Simulation summary

We ran PET-OMat-S (machine-learned potential) on the (100) facet of CaMnIrGe2 (#119) (d_slab = 8.0 Å) and found that its surface energy σ is 1.24 J/m^2.
We ran PBEsol on the (101) facet of Zr2Ni2Sb (#127) (d_slab = 9.6 Å) and found that its surface energy σ is 1.84 J/m^2.
We ran HSE06 on the (010) facet of Sc6SiSe5 (#12) (d_slab = 5.7 Å) (remark: doubtful: it includes the strain energy of another functional's geometry) and found that its surface energy σ is 0.84 J/m^2.
We ran PET-OMat-S (machine-learned potential) on the (11-20) facet of MgCo4Ga3 (#166) (d_slab = 4.0 Å) and found that its surface energy σ is 1.42 J/m^2.
We ran r2SCAN on the (11-20) surface of CdAl4Sb4S (R3m) (8.7 Å film) and found that its surface energy σ is 0.58 J/m^2.
When the (110) facet of Ta2Co2AlSb (#122) (d_slab = 8.2 Å) is calculated with r2SCAN, the surface energy σ is 2.49 J/m^2.
We ran PBEsol on the (110) facet of Mg4NbRh5 (#123) (d_slab = 8.8 Å) and found that its surface energy σ is 1.80 J/m^2.
When the (110) facet of VCo3Ga2 (#123) (d_slab = 7.6 Å) is calculated with AM05 (remark: doubtful: it includes the strain energy of another functional's geometry), the surface energy σ is 2.26 J/m^2.
We ran TM on the (100) facet of HfPd2Au6 (#12) (d_slab = 11.7 Å) (remark: doubtful: it includes the strain energy of another functional's geometry) and found that its surface energy σ is 1.46 J/m^2.
We ran r2SCAN on the (11-20) facet of TiPo (#194) (d_slab = 5.6 Å) and found that its surface energy σ is 0.50 J/m^2.
We ran HISS on the (001) facet of K2SbBr5 (#5) (d_slab = 15.7 Å) (remark: doubtful: it includes the strain energy of another functional's geometry) and found that its surface energy σ is 0.06 J/m^2.
We ran LDA on the (001) facet of Sc2W2C3 (#12) (d_slab = 5.2 Å) (remark: doubtful: it includes the strain energy of another functional's geometry) and found that its surface energy σ is 2.54 J/m^2.
We ran PBEsol on the (110) facet of VCo4Al5 (#123) (d_slab = 7.9 Å) and found that its surface energy σ is 2.34 J/m^2.
When the (11-20) facet of NiAgAl3 (#160) (d_slab = 8.5 Å) is calculated with r2SCAN, the surface energy σ is 1.20 J/m^2.
When the (100) facet of LaAgOSe (#129) (d_slab = 10.2 Å) is calculated with PBEsol, the surface energy σ is 0.89 J/m^2.
When the (010) facet of MgVO3 (#63) (d_slab = 10.1 Å) is calculated with HSE06, the surface energy σ is 0.81 J/m^2.